When an In atom (bonded to 5 O; to 6 O without the defect; 3.82 Å from the defect) at interstitial H (charge -1; as a hydroxyl; nearest metals Ga at 2.5 Å, In at 2.7 Å, Zn at 3.0 Å, In at 3.4 Å and In at 3.5 Å) in non-crystalline InGaZnO4 formed by cooling at 270 kelvin per picosecond is calculated with r2SCAN (remark: not checked against measurements; a learned potential made the glass; it may ionize in a larger cell; metals trap two of the electrons, and in HSE06 such forms are almost never as stable as charge +1; without the cell's charged background, about 0.2 eV higher per unit of positive charge; with the core hole its sign may differ), the initial-state In 1s binding-energy shift (relative to its element's mean in the defect-free film) is 0.10 eV and the initial-state In 1s binding-energy shift (relative to the same atom without the defect) is 0.14 eV.